{"compound": "InAlPSb", "space_group": "Pmm2, #25", "method": "GGA-PBEsol", "atomic volume [Å3/atom]": 26.8}
{"compound": "IrAgCu2", "space_group": "Pmm2, #25", "method": "r²SCAN", "crystallographic density Dx [g/cc]": 12.85, "mean nearest-neighbour distance [Å]": 2.610, "a-axis lattice constant [Å]": 2.633, "b [Å]": 4.544, "cell length c [Å]": 4.614, "average nearest-neighbor distance at the 12-coordinate Ir site [Å]": 2.700}
{"compound": "In4AlP4As", "space_group": "Imm2, #44", "system": "+3% biaxial strain in (010), no Poisson relaxation", "method": "HSE", "theoretical band gap [eV]": 1.13}
{"compound": "CuPbAsO4", "space_group": "P-1, #2", "system": "(001) plane strained biaxially by -0.75%", "method": "r²SCAN", "energy relative to the unstrained structure [meV atom⁻¹]": 0.523, "half-trace of the in-plane stress tensor (compression negative) [GPa]": -0.720}
{"compound": "Ti2Zr3S4Se6", "space_group": "P3m1, #156", "method": "GGA-PBEsol", "average DOS within approximately ±0.4 eV of the Fermi level [states/eV per atom]": 0.302}
{"compound": "double perovskite Ba2LuNbO6", "method": "rSCAN", "atomic volume [Å3/atom]": 14.7}
{"compound": "In6N2P2SbAs", "space_group": "P1, #1", "method": "HSE", "average DOS within approximately ±0.4 eV of the Fermi level [states/eV per atom]": 0.036}
{"compound": "BAl3AsSb3", "space_group": "R3m, #160", "method": "r²SCAN", "ΔEf [eV atom⁻¹]": -0.07}
{"compound": "NiCo2GeSi2", "space_group": "P4mm, #99", "system": "at the lattice parameters of RuCo2GeSi2", "method": "LDA+SOC", "net spin moment [Bohr magnetons per atom]": 0.02}
{"compound": "Ba2Pb2P2O", "space_group": "I4/mmm, #139", "method": "GAM", "ΔEf [eV atom⁻¹]": -0.51}
{"compound": "Cd2Mg5O7", "space_group": "R3m, #160", "method": "MACE-MPA-0+D3(BJ) (machine-learned potential)", "ΔEf [eV atom⁻¹]": -2.31}
{"compound": "Hf4ZrS9Te", "space_group": "P3m1, #156", "method": "HSE06+D3(BJ)", "ΔEf [eV atom⁻¹]": -1.78}
{"compound": "ScZrRuZn", "space_group": "F-43m, #216", "method": "sX-LDA", "remark": "doubtful", "mean Fermi velocity ⟨vF⟩ [10⁵ m/s]": 4.450}
{"compound": "GaAl4Sb5", "space_group": "Cm, #8", "method": "GGA-PBEsol", "remark": "doubtful", "average high-frequency dielectric constant": 12.89, "direction-averaged n(0)": 3.591}
{"compound": "Cs2AuBr", "space_group": "Cmcm, #63", "method": "r²SCAN", "ΔEf [eV atom⁻¹]": -1.23}
{"compound": "Zr2N", "space_group": "P-3m1", "method": "GGA-PBEsol", "ΔEf [eV atom⁻¹]": -1.32}